1. Na<sub>3</sub>SbO<sub>3</sub> in I-43m, F incorporated on the O sublattice, growth conditions giving the lowest defect formation energy: r2SCAN with HSE06 band edges defect formation energy ΔH<sub>D</sub>,q (q = +1, E<sub>F</sub> = E<sub>V</sub>) -0.58 eV
2. Sr<sub>2</sub>BN<sub>2</sub>Br in R-3m, at 300 kelvin: r²SCAN single-grain lattice thermal conductivity κ<sub>l</sub> (a axis, 100 nm grain) 6.0 W/(m·K), lattice thermal conductivity κ<sub>L</sub> of an individual 100 nm crystallite along the b axis 6.0 W/(m·K), single-grain lattice thermal conductivity κ<sub>l</sub> (c axis, 100 nm grain) 2.5 W/(m·K)